Sr₂AuBiO₆ (No. 12), -0.8% isotropic strain within the (010) plane
functional: r²SCAN
volume: 15.0 Å³/atom